Computed values

When ordered SrTe<sub>0.5</sub>Se<sub>0.5</sub> [P4/mmm] is calculated with GGA-PBE (remark: doubtful: it includes the strain energy of another functional's geometry), the ΔE<sub>mix</sub> vs. Fm-3m SrTe and Fm-3m SrSe is 38.42 meV atom⁻¹.